Computed values

With PBEsol at r2SCAN's lattice, we obtain for selenium substituting for phosphorus adjacent to beryllium substituting for indium in zinc-blende indium phosphide [F-43m] (charge 0, C3v symmetry) an average distance between the defect Be and its 3 neighbouring P atoms in a supercell of 64 lattice sites sampled at a single k-point of 2.232 Å.